First-principles data

Compound, Space group, Case, Method, Remark, Result
orthorhombic vanadium pentoxide, No. 59, lattice fixed to that of Ta₂O₅, DFT-r2SCAN, -, mean distance to the nearest neighbour 1.748 Å; mean distance from the V site to its 6 nearest neighbours 2.009 Å
VPd3, Pm-3m, -, rev-vdW-DF2, -, density of states within about 0.4 eV of the Fermi level 1.059 states/eV per atom; spin polarisation near the Fermi level 74.09 %; largest spin moment on one atom 1.301 μB
trigonal MoPtS₃Te, No. 156, -, r2SCAN+rVV10, -, density 6.905 g/cm³; mean distance to the nearest neighbour 2.454 Å; lattice constant a 3.461 Å; lattice constant c 11.93 Å; mean distance from the Mo site to its 3 nearest neighbours 2.419 Å
rhombohedral Ta₂PtGa₃ intermetallic, No. 166, -, PET-OMat-S (machine-learned potential), -, shear modulus (Hill average) 79.99 GPa; Young's modulus (Hill average) 208.2 GPa; elastic constant C11 267.6 GPa; elastic constant C12 109.7 GPa; elastic constant C13 125.1 GPa; elastic constant C33 325.0 GPa
monoclinic niobium molybdenum silicide (NbMoSi₄), No. 12, -, DFT-HSE06, -, lowest optical phonon at the zone centre (negative if imaginary) 202.7 cm⁻¹
orthorhombic tantalum zirconium titanium nitride (TaZr₂TiN₄), No. 25, -, GAM, -, density of states within about 0.2 eV of the Fermi level 0.392 states/eV per atom
B1 niobium carbide, -, "(110) in-plane biaxial strain of +2%, no out-of-plane cell relaxation", r2SCAN+D3(BJ), -, "density of states within about 0.2 eV of the Fermi level 0.365 states/eV per atom; mean Fermi velocity 8.156 10⁵ m/s; Drude plasma energy (mean over directions) 7.476 eV; resistivity times mean free path, ρλ (mean over directions) 7.312 10⁻¹⁶ Ω m²; energy relative to the unstrained cell 20.31 meV/atom; mean in-plane stress, positive in tension 13.90 GPa"
monoclinic magnesium niobium oxide (Mg₃Nb₂O₈), No. 12, -3% axial strain in the [001] direction, DFT-HSE06, -, volume 11.6 Å³/atom
HfFe5, Cmmm, -, DFT-r2SCAN, -, density 9.717 g/cm³; mean distance to the nearest neighbour 2.496 Å; lattice constant a 4.159 Å; lattice constant b 9.236 Å; lattice constant c 4.072 Å; mean distance from the Fe site to its 12 nearest neighbours 2.677 Å
orthorhombic PtSiGe, No. 31, -, DFT-r2SCAN, -, lowest optical phonon at the zone centre (negative if imaginary) 85.20 cm⁻¹
HfNbO4, I-4m2, -, HSE03, -, calculated band gap 0.00 eV
SrSiSO6, P312, -, SevenNet-l3i5+D3(BJ) (machine-learned potential), -, elastic constant C44 51.74 GPa; Poisson's ratio (Hill average) 0.278; longitudinal speed of sound in a polycrystal 7.549 km/s; transverse speed of sound in a polycrystal 4.188 km/s; elastic Debye temperature 622.3 K
trigonal thallium indium sulfide (Tl₇InS₄), No. 156, -, DFT-PBEsol, doubtful: it relaxed to a cell whose proportions differ from the given one's by over 8%, calculated band gap 0.00 eV
trigonal WPtS₃Te, No. 156, -, rVV10, without LO-TO splitting, highest zone-center phonon frequency 324 cm-1
tetragonal CaPdAl intermetallic, No. 129, -, DFT (LDA), -, formation energy -0.73 eV/atom
Rh10SnPb, C2/m, +1% uniaxial strain along [100], DFT-r2SCAN, -, volume 14.9 Å³/atom